Simulation summary

| Compound | Case | Functional | Remark | Result |
|---|---|---|---|---|
| (111) facet of MgO, hydroxylated to 13.1 bridging OH per nm² | Cl atom (bonded to Si; one of 2 alike) of intact adsorbed SiCl4, coverage 1.09 per nm² | r2SCAN ΔSCF on r2SCAN+rVV10 geometries | its lab check passed, but had no case like this; a bond of the surface opens | binding energy E_b of the chlorine 2p3/2 level with respect to the vacuum level of the surface without adsorbates (calibrated to one measured line) 202.28 eV |
| hydroxylated α-Al2O3(1-102) surface with 4.1 terminal and 4.1 bridging OH groups per nm² | Cl atom (in Cl3Hf; bonded to Hf, and to Al of the surface; accepting an H bond from O; one of 2 alike) of the adsorbed product of the step O-H* + HfCl4 → O-HfCl3* + HCl, coverage 0.82 per nm² | r2SCAN ΔSCF on r2SCAN+rVV10 geometries | its lab check passed, but had no case like this; the product may have lower forms | binding energy E_b of the chlorine 2p3/2 level with respect to the vacuum level of the surface without adsorbates (calibrated to one measured line) 204.16 eV |
| Ir(111), with a quarter layer of O in fcc hollows (2×2) | Cl atom (in CH3AlCl; bonded to Al) of reacted AlMe2Cl (split into CH3AlCl (on Ir and O) and CH3 (on O)), coverage 0.98 per nm² | PBEsol ΔSCF on r2SCAN+rVV10 geometries | its lab check passed, but had no case like this; other products may be lower | Cl 2p3/2 core-electron binding energy (CEBE) from E_F on a scale anchored to one measured line 198.46 eV |
| (0001) face of AlN with three quarters of its outermost aluminum atoms bound to OH and the remainder to H2O | Cl atom (in Cl3Hf; bonded to Hf; accepting an H bond from O; one of 3 alike) of reacted HfCl4 (split into Cl3Hf (on O) and Cl (with no bond to the surface)), coverage 1.00 per nm² | r2SCAN ΔSCF on r2SCAN+rVV10 geometries | its lab check passed, but had no case like this; the slab has an unscreened polarization field; the surface is metastable, as it has a lower form; the slab's own field lowers the top's lines by roughly 0.55 eV against the substrate's; other products may be lower | binding energy E_b of the chlorine 2p3/2 level with respect to the vacuum level of the surface without adsorbates (calibrated to one measured line) 203.17 eV |
| bare NiAl(110) | Cl atom (in Cl3MoO; bonded to Mo, and to Al of the surface; Cl-Mo 2.52 Å, Cl-surface Al 2.44 Å) of reacted MoOCl4 (split into Cl3MoO (on Al and Ni) and Cl (on Al and Ni)), coverage 1.08 per nm² | RPBE ΔSCF on r2SCAN+rVV10 geometries | its lab check passed, but had no case like this; other products may be lower | Cl 2p3/2 core-electron binding energy (CEBE) from E_F on a scale anchored to one measured line 198.55 eV |
| clean RuAl(110) | Cl atom (in ClIn; bonded to In, and to Ru of the surface) of reacted InCl3 (split into ClIn (on Ru) and 2 × Cl (on Al and Ru)), coverage 1.00 per nm² | RPBE ΔSCF on r2SCAN+rVV10 geometries | its lab check passed, but had no case like this; other products may be lower | Cl 2p3/2 core-electron binding energy (CEBE) from E_F on a scale anchored to one measured line 198.19 eV |
| bare wurtzite ZnO(10-10) | Cl atom (bonded to 2 Zn of the surface) of the adsorbed product of the step MoO2Cl* → MoO2* + Cl* (earlier: MoO2Cl2 dissociates at its bond to Cl), coverage 0.75 per nm² | HSE06 ΔSCF on r2SCAN+rVV10 geometries | its lab check passed, but had no case like this; the product may have lower forms | binding energy E_b of the chlorine 2p3/2 level with respect to the vacuum level of the surface without adsorbates (calibrated to one measured line) 203.67 eV |
| clean monoclinic HfO2(001) surface | Cl atom (bonded to Mo, and to Hf of the surface) of intact adsorbed MoO2Cl2, coverage 0.95 per nm² | HSE06 ΔSCF on r2SCAN+rVV10 geometries | its lab check passed, but had no case like this; the surface is metastable, as it has a lower form; partly dissociated, with a bond stretched by over 18%; at best metastable, as a reacted form is lower; a bond of the surface opens | binding energy E_b of the chlorine 2p3/2 level with respect to the vacuum level of the surface without adsorbates (calibrated to one measured line) 203.85 eV |
| bare Cu(111) | Cl atom (bonded to Sb) of intact adsorbed SbCl3, coverage 1.14 per nm² | RPBE ΔSCF on r2SCAN+rVV10 geometries | its lab check passed, but had no case like this; at best metastable, as a reacted form is lower; a charge-transfer final state, so the main line may lie higher | Cl 2p3/2 core-electron binding energy (CEBE) from E_F on a scale anchored to one measured line 197.91 eV |
| bare a-InGaZnO4 | Cl atom (bonded to Ta, and to Zn of the surface) of intact adsorbed TaCl5, coverage 0.86 per nm² | r2SCAN ΔSCF on r2SCAN+rVV10 geometries | its lab check passed, but had no case like this; one small patch, and a learned potential made the glass; partly dissociated, with a bond stretched by over 18%; a bond of the surface opens | binding energy E_b of the chlorine 2p3/2 level with respect to the vacuum level of the surface without adsorbates (calibrated to one measured line) 205.02 eV |
| α-cristobalite SiO2(101) with 2.4 OSiMe3 and 2.4 OH per nm² | Cl atom (bonded to Zr; accepting an H bond from O; one of 4 alike) of intact adsorbed ZrCl4, coverage 0.61 per nm² | PBEsol ΔSCF on r2SCAN+rVV10 geometries | its lab check passed, but had no case like this; one of several forms of this termination | binding energy E_b of the chlorine 2p3/2 level with respect to the vacuum level of the surface without adsorbates (calibrated to one measured line) 204.02 eV |
| bare β-Si3N4(0001) | Cl atom (bonded to Si of the surface; Cl-surface Si 2.05 Å) of the adsorbed product of the step HfCl3* → HfCl2* + Cl* (earlier: HfCl4 dissociates at its bond to Cl), coverage 0.67 per nm² | PBEsol ΔSCF on r2SCAN+rVV10 geometries | its lab check passed, but had no case like this; the surface is metastable, as it has a lower form; the product may have lower forms | binding energy E_b of the chlorine 2p3/2 level with respect to the vacuum level of the surface without adsorbates (calibrated to one measured line) 204.00 eV |